DFT results

Crystal; Symmetry; Case; Theory; Remark; Result
Ba2PtNiSb2; P-6m2; -; WC; -; volume 28.2 Å³ per atom
In₃Al₃P₂As₄; #156; biaxially strained by +1.5% in the (0001) plane; DFT-PBEsol; -; volume 25.1 Å³ per atom
TiSb₃P; #6; +3% uniaxial strain parallel to [010]; PET-OMAD-S (machine-learned potential); -; volume 23.5 Å³ per atom
Sc₅Ag₄Al intermetallic; #123; -; r²SCAN+SOC; -; density of states within about 0.2 eV of the Fermi level 0.653 states/eV per atom
lithium magnesium tin sulfide Li₂MgSnS₄; #82; -; mBEEF; -; electron effective mass 0.56 electron masses
Nb₆AlSn intermetallic; #200; -; mBEEF; -; formation energy -0.23 eV per atom
Zr3O; P6322; +1% biaxial strain in the (0001) plane; WC; -; density of states within about 0.2 eV of the Fermi level 0.722 states/eV per atom
calcium gallium oxide Ca₂Ga₂O₅; #46; biaxially strained by -1% in the (001) plane; DFT-HSE06; -; calculated smallest direct gap 4.149 eV
Ir₆GaAl₅ intermetallic; #65; with the lattice vectors of Co₆GaAl₅; vdW-DF3-opt1; -; density of states within about 0.4 eV of the Fermi level 0.247 states/eV per atom
C14N2H6SeO; P1; -; PBEsol+D3(BJ); doubtful; hole mass (harmonic mean over directions) 0.525 m_e
cesium rubidium palladium carbide CsRbPdC₂; #156; -; HISS+SOC; -; calculated smallest direct gap 2.859 eV
C₄O₂Se₄; #14; biaxially strained by +1.5% in the (010) plane; HSE06+D3; -; "lattice constant a 4.258 Å; lattice constant b 12.10 Å; lattice constant c 8.145 Å; density 3.150 g/cm³; mean distance to the nearest neighbour 1.500 Å; shortest distance from O to its first shell of neighbours 1.201 Å"
InScBi; P4/nmm; on the lattice of MgScBi; DFT-r2SCAN; -; calculated band gap 0.00 eV
NiAgCuAl intermetallic; #47; -; mBEEF; -; "density of states within about 0.2 eV of the Fermi level 0.397 states/eV per atom; mean Fermi velocity 6.211 10⁵ m/s"
Hf4MoSe8Te2; P3m1; -; r²SCAN+rVV10; -; "density 7.451 g/cm³; mean distance to the nearest neighbour 2.670 Å; lattice constant a 3.723 Å; lattice constant c 31.51 Å; mean distance from the Mo site to its 6 nearest neighbours 2.608 Å"
RbLiWO4; P31c; -; PET-MAD-S 1.6 (machine-learned potential); without LO-TO splitting; highest zone-center phonon 934 cm⁻¹